Within r2SCAN, YNi2Al2 (I4/mmm) is found to have a stiffness coefficient c11 of 151 GPa, a stiffness coefficient c12 of 100 GPa, a stiffness coefficient c13 of 101 GPa, a stiffness coefficient c33 of 158 GPa, a stiffness coefficient c44 of 58.7 GPa and a stiffness coefficient c66 of 42.8 GPa.
Within r²SCAN+rVV10, YScH2Cl4 (P-6m2) is found to have an E_f of -1.99 eV/atom.